Formula	Symmetry	Functional	Result
BaCaGdNbO6	#16	DFT-r2SCAN	mass density 6.02 g cm⁻³; formation energy ΔE_cp relative to the most competing phases 59 meV per atom; cohesive energy 6.47 eV/atom
Sc4HfN5	#12	DFT-r2SCAN	mass density 6.24 g cm⁻³; formation energy ΔE_cp relative to the most competing phases 2 meV per atom; cohesive energy 6.83 eV/atom; DOS at the Fermi level 0.14 per eV per atom
Nb7VSi8O32	#8	DFT-r2SCAN	mass density 4.73 g cm⁻³; formation energy ΔE_cp relative to the most competing phases 103 meV per atom; cohesive energy 6.51 eV/atom
BeNi7C32O32	#146	r2SCAN+rVV10	mass density 1.92 g cm⁻³; formation energy ΔE_cp relative to the most competing phases 470 meV per atom; cohesive energy 5.84 eV/atom